{"formula": "Ba2SrRu3O9", "sg": "R-3m, no. 166", "case": "at 6 GPa", "xc": "DFT (r2SCAN)", "density of states within about 0.4 eV of the Fermi level [states/eV per atom]": 0.574}
{"formula": "CaAuAs", "sg": "P-6m2, no. 187", "xc": "DFT (r2SCAN)", "density of states within about 0.2 eV of the Fermi level [states/eV per atom]": 0.235, "mean Fermi velocity [10⁵ m/s]": 4.451, "shear modulus (Hill average) [GPa]": 28.26, "Young's modulus (Hill average) [GPa]": 74.59, "elastic constant C11 [GPa]": 150.2, "elastic constant C12 [GPa]": 90.41}